First-principles data

Calculations on YMgGaSn (Pmmm) with DFT-r2SCAN yield an Y 4d orbital occupancy per atom of 2.5, a centroid of the occupied Y 4d PDOS (EF = 0) of -2.34 eV, a Ga 4s orbital occupancy per atom of 1.4, a centroid of the occupied Ga 4s PDOS (EF = 0) of -6.03 eV, a Ga 4p orbital occupancy per atom of 2.3 and a centroid of the occupied Ga 4p PDOS (EF = 0) of -2.63 eV.